Q: What does r2SCAN+rVV10 give for a surface F atom (bonded to B of the adsorbate; 0.5 Å above the adsorbate-free surface's top heavy atom) beside reacted BCl3 (split into BCl2F (with F from the slab, with no bond to the surface) and Cl (on Si)) on F-terminated Si(100)-(2×1) (one F per dimer atom) (coverage 0.85 per nm²) (remark: other products may be lower)?
A: The interatomic distance of the F-B bond (substrate to adsorbate) is 1.32 Å.